{"compound": "Fe₄Ni₅", "space_group": "I4/mmm", "method": "r²SCAN", "volume [Å³ per atom]": 11.2}
{"compound": "Nb₃P(001) surface", "space_group": "P4₂/n", "method": "r²SCAN", "surface energy [J/m²]": 2.43}
{"compound": "BiScO₄", "space_group": "Cmmm", "method": "r²SCAN+rVV10", "density [g/cm³]": 6.89, "energy above competing phases [meV/atom]": 20, "cohesive energy [eV/atom]": 5.23}
{"compound": "monoclinic divanadium trioxide", "method": "r²SCAN+U", "shear modulus [GPa]": 98, "Young's modulus [GPa]": 255, "experimental value": "V2O3 (α-Al2O3 type (trigonal), R-3c): shear modulus = 81.2 GPa (single crystal, 298 K, Hill average, ultrasonic pulse)"}
{"compound": "Sr3Al2O6", "space_group": "R-3", "method": "r²SCAN", "density [g/cm³]": 4.06, "energy above competing phases [meV/atom]": 29, "cohesive energy [eV/atom]": 5.88}
{"compound": "Ru₅CuAl₆", "space_group": "Immm", "method": "r²SCAN", "bulk modulus [GPa]": 204}
{"compound": "Zn₃Ta₂O₈", "space_group": "C2/c", "method": "r²SCAN+rVV10", "bulk modulus [GPa]": 133}
{"compound": "YF3", "space_group": "P-3c1", "method": "r²SCAN+rVV10", "shear modulus [GPa]": 61, "Young's modulus [GPa]": 161}